Compound, Space group, System, Functional, Result
HfZrO4, P-4m2, -, DFT-HSE06, calculated smallest direct gap 5.983 eV
Cu3Sr2O4Br2, I4/mmm, under uniaxial strain of -0.5% in the [001] direction, DFT-r2SCAN, density of states within about 0.4 eV of the Fermi level 0.179 states/eV per atom; spin polarisation near the Fermi level 14.74 %; largest spin moment on one atom 0.624 μB
Ti4O5, I4/m, -, DFT (LDA), volume 10 Å³ per atom
Zn3HgSe4, P3m1, -, Stillinger-Weber (force field), volume 24 Å³ per atom